Within r2SCAN+D3(BJ), a 2D sheet of Nb2AgF12 (P-1, #2) (thickness of 2 layers) is found to have a work function of 8.65 eV.